Computed values

Within optB88-vdW, tetragonal W5Si3 is found to have a density of states within about 0.4 eV of the Fermi level of 0.568 states/eV per atom.

Within DFT-PBEsol, Sc3C2Ge [P6_3/mmc] (biaxial ε∥ = -1.5%, (11-20) plane) is found to have a density of states within about 0.4 eV of the Fermi level of 0.596 states/eV per atom, an energy relative to the unstrained cell of 2.925 meV/atom and a mean in-plane stress, positive in tension of -2.361 GPa.

Hf2V7C6 [P1] (on the lattice of Hf2Nb7C6) was studied in DFT-HSE06, where its density of states within about 0.4 eV of the Fermi level equals 0.416 states/eV per atom.

Pt5Ge (platinum germanide) [C2/m] was studied in DFT-r2SCAN, where its density of states within about 0.4 eV of the Fermi level equals 0.740 states/eV per atom.